First-principles data

With DFT-r2SCAN, we obtain for monoclinic CaAlPaO₅ in C2/c, no. 15 a field gradient Vzz (Ca) of 7.05 ×10²¹ V/m², a field gradient's asymmetry (Ca) of 0.35, a quadrupole coupling size (Ca) of 6.96 MHz, a highest NQR line (Ca) of 1.47 MHz, a field gradient Vzz (Al) of -1.23 ×10²¹ V/m² and a field gradient's asymmetry (Al) of 0.81.
With DFT-r2SCAN, we obtain for tetragonal VW₅Cr₄ in P4/mmm, no. 123 (remark: metallic, and in good metals electrons carry most of the heat) a bulk over shear modulus of 2.23, a longitudinal sound speed of 5.74 km/s, a transverse sound speed of 3.04 km/s, a mean sound speed of 3.40 km/s, a Debye temperature of 421 K and a minimum lattice thermal conductivity of 1.1 W/(m K).
Calculations on CsBaMn2I8 in P-3 with r²SCAN+U+rVV10 yield an electrons per atom (filled shells, Cs 5p) of 6.0, a band centre from the Fermi level (filled shells, Cs 5p) of -7.60 eV, an electrons per atom (filled shells, Ba 5p) of 6.0, a band centre from the Fermi level (filled shells, Ba 5p) of -12.52 eV, an electrons per atom (filled shells, Mn 3d) of 5.3 and a band centre from the Fermi level (filled shells, Mn 3d) of -3.62 eV.
Calculations on triclinic Li₂CaNpCl₈ in P1̄, no. 2 with r²SCAN+rVV10 yield an electron effective mass of 14.00 electron masses.
With DFT-r2SCAN, we obtain for AlVO4 in I-4 a formation energy of -2.82 eV per atom.
Calculations on tetragonal La₃NiIn₁₁ in P4/mmm, no. 123 with DFT-r2SCAN yield an electrons per atom (filled shells, In 5s) of 1.1, a band centre from the Fermi level (filled shells, In 5s) of -5.32 eV, an electrons per atom (filled shells, In 5p) of 1.8 and a band centre from the Fermi level (filled shells, In 5p) of -2.75 eV.
Calculations on monoclinic NbAsSe₅ in P2₁/m, no. 11 with r²SCAN+rVV10 yield a states at the Fermi level of 0.28 per eV per atom.
With DFT-r2SCAN, we obtain for monoclinic Na₃Er₂BiS₆ in C2/m, no. 12 (remark: 4f levels left out) an energy above hull of 0.0 meV/atom, a density of 4.90 g/cm³ and a formation energy with spin-orbit coupling of -1.699 eV/atom.
Calculations on monoclinic Mg₂BeBr₆ in C2/c, no. 15 with r²SCAN+rVV10 yield a hole mass (at 11° from a) of 2.6 m_e, a hole mass (along b) of 4.1 m_e and a hole mass (at 11° from the normal to the ab plane) of 9.4 m_e.
Calculations on rhombohedral Sc₈C₃NS₃ in R3̄m, no. 166 with DFT-r2SCAN yield a shear modulus of 94.1 GPa, a Young's modulus of 226 GPa, a Poisson ratio of 0.20, a density of 3.59 g/cm³, a hydrostatic bulk modulus of 126 GPa and a universal anisotropy index of 0.09.
Calculations on C15H8Cl5NO in P-1 with r²SCAN+rVV10 yield a volume of 12.5 Å³ per atom.
Calculations on tetragonal LiMnP in P4/nmm, no. 129 with DFT-r2SCAN yield an electron density of states mass of 6.7 m_e, an effective density of conduction states at 300 K of 4.3e+20 per cm³, a distance to the next conduction band of its spin of 0.00 eV, a hole mass of 1.0 m_e, a hole density of states mass of 2.6 m_e and an effective density of valence states at 300 K of 1.1e+20 per cm³.
Calculations on hexagonal KAs₄O₆At in P6/mmm, no. 191 with r²SCAN + SOC yield a valence spin splitting of 0.00 meV, a valence spin splitting coefficient α of 0.00 eV Å, a conduction spin splitting of 0.00 meV and a conduction spin splitting coefficient α of 0.00 eV Å.
Calculations on MnTa2O6 in Pbcn with r²SCAN+U yield an electron effective mass of 2.20 electron masses.
Calculations on Sc2Se2S in C2/m with r²SCAN shifted to the HSE06 gap yield a refractive index at long wavelengths of 2.77, an electronic permittivity of 7.66, a refractive index at 589 nm of 3.16, a birefringence at long wavelengths of 0.062, a birefringence at 589 nm of 0.129 and an onset of direct absorption at 1 per μm of 2.49 eV.
With DFT-r2SCAN, we obtain for Na6NpO6 in R-3 a volume of 13.8 Å³ per atom.
Calculations on orthorhombic BaCa in Pmma, no. 51 with DFT-r2SCAN yield a resistivity times mean free path along worst axis of 112 ×10⁻¹⁶ Ω m² and a spin polarisation of current of 56 %.
With DFT-r2SCAN, we obtain for MgNi6Zn5 in Immm a width of hyperbolic range of 0.00 eV and a mean interband ε2 from 800 to 2500 nm of 23.
Calculations on hexagonal Sc₃Pd₃Ge₂Si in P6̄2m, no. 189 with DFT-r2SCAN yield an electrons per atom (filled shells, Ge 4p) of 3.3, a band centre from the Fermi level (filled shells, Ge 4p) of -2.86 eV, an electrons per atom (filled shells, Si 3p) of 3.1 and a band centre from the Fermi level (filled shells, Si 3p) of -3.60 eV.
With r²SCAN+rVV10 shifted to the HSE06 gap, we obtain for orthorhombic MgCl₂·H₂O in Pnma, no. 62 a refractive index at long wavelengths of 1.63, an electronic permittivity of 2.67, a refractive index at 589 nm of 1.65, a birefringence at long wavelengths of 0.026, a birefringence at 589 nm of 0.026 and a Abbe number of 56.
Calculations on tetragonal LaCoSn₅ in P4/mmm, no. 123 with DFT-r2SCAN yield a nearest neighbours (Co–Sn) of 2.75 Å and a nearest neighbours (La–Sn) of 3.28 Å.
Calculations on orthorhombic La₁₁Ni₄Ag₉ in Cmmm, no. 65 with DFT-r2SCAN yield a resistivity times mean free path along worst axis of 32.7 ×10⁻¹⁶ Ω m².
With DFT-r2SCAN, we obtain for hexagonal Mn₂AsTe in P6̄m2, no. 187 a states at the Fermi level of 0.41 per eV per atom.
With DFT-r2SCAN, we obtain for K3AuGe4 in Pmmn an electrons per atom (filled shells, K 3p) of 6.0, a band centre from the valence band top (filled shells, K 3p) of -14.87 eV, an electrons per atom (filled shells, Au 5d) of 9.7, a band centre from the valence band top (filled shells, Au 5d) of -4.23 eV, an electrons per atom (filled shells, Ge 4s) of 1.6 and a band centre from the valence band top (filled shells, Ge 4s) of -7.27 eV.
With r²SCAN+U, we obtain for monoclinic Fe₆OF₁₁ in Cm, no. 8 a distance to the next valence band of its spin of 0.22 eV and a distance to the valence top of the other spin of 0.03 eV.
With DFT-r2SCAN, we obtain for rhombohedral CaAu₂Zn₂Ga₂ in R3̄m, no. 166 an electrons per atom (filled shells, Ga 4p) of 2.9 and a band centre from the Fermi level (filled shells, Ga 4p) of -2.97 eV.
Calculations on tetragonal BaFe₂C₂ in I4/mmm, no. 139 with DFT-r2SCAN yield a bulk modulus of 99 GPa.
With DFT-r2SCAN, we obtain for monoclinic B₈O in C2/m, no. 12 a mean Bader charge (B) of 0.21 e and a mean Bader charge (O) of -1.67 e.
With DFT-r2SCAN, we obtain for trigonal BaZnMo₂O₈ in P3̄m1, no. 164 a quadrupole coupling size (Zn) of 3.13 MHz, a highest NQR line (Zn) of 0.939 MHz, a field gradient Vzz (Mo) of 6.23 ×10²¹ V/m², a field gradient's asymmetry (Mo) of 0.00, a quadrupole coupling size (Mo) of 3.31 MHz and a highest NQR line (Mo) of 0.994 MHz.
With r²SCAN+U, we obtain for orthorhombic Bi₂Fe₂Ga₂O₉ in Pbam, no. 55 a calculated band gap of 2.17 eV.
Calculations on monoclinic La₄Pd₁₀In₂₁ in C2/m, no. 12 with DFT-r2SCAN yield a resistivity times mean free path along worst axis of 62.2 ×10⁻¹⁶ Ω m².
Calculations on triclinic K₃Sb₄O₁₀(BO₃) in P1̄, no. 2 with DFT-r2SCAN yield an electron density of states mass of 0.44 m_e, an effective density of conduction states at 300 K of 7.2e+18 per cm³, a distance to the next conduction band of 0.67 eV, a hole mass of 9.7 m_e, a hole density of states mass of 9.6 m_e and an effective density of valence states at 300 K of 7.4e+20 per cm³.